| Compound | Case | Method | Remark | Result |
|---|---|---|---|---|
| interstitial H at the coincidence interface of Si-terminated CoSi2(111) with β-Si3N4(0001) | 0.49 nm² of interface per solute atom, surface cell ratio 4:1, relative rotation 0°, residual Si3N4 strain -1.2% / -1.2% | r²SCAN | not checked against measurements; an idealized interface, with no sites tried inside the Si3N4; may not be fully relaxed; the fracture surfaces are metastable; includes a transfer of charge that parted faces wouldn't have | free-surface segregation energy from an interstitial site in bulk CoSi2 (negative if bound), solute on the Si3N4 fracture surface -1.95 eV |
| interstitial O at the coincidence interface of Si-terminated CoSi2(111) with two sheets of graphene | one solute atom per 1.10 nm², matched at 3:7 surface cells, rotated by 10.9°, graphene strained by 0.1% and 0.1% | r2SCAN+rVV10 | not checked against measurements; an idealized interface, with no sites tried inside the graphene | E_FS^seg, bulk CoSi2 interstitial site to CoSi2 fracture surface (negative if bound) -1.55 eV |